In4Ge4O13F in Imm2; r2SCAN+rVV10; formation energy: -1.89 eV per atom
MgP2 in Pna2_1; r2SCAN+rVV10; formation energy: -0.46 eV per atom